{"compound": "beryllium", "space_group": "#194", "system": "uniaxial [0001] strain of -2.4%", "method": "r²SCAN", "computed band gap [eV]": 0.0, "measured": "unstrained Be (P63/mmc): band gap = 0 eV (a metal, no gap)"}
{"compound": "C54-titanium disilicide", "system": "pressure: 4 GPa", "method": "GGA-PBEsol", "computed band gap [eV]": 0.0, "measured": "TiSi2 (face-centred orthorhombic, Fddd) at ambient pressure: band gap = 0 eV (a metal, no gap)"}